ordered Ba$_{0.5}$Ca$_{0.5}$O in P4/mmm was studied in RPA@r2SCAN, where its mixing enthalpy with respect to Fm$\bar{3}$m BaO and Fm$\bar{3}$m CaO equals 198.8 meV per atom.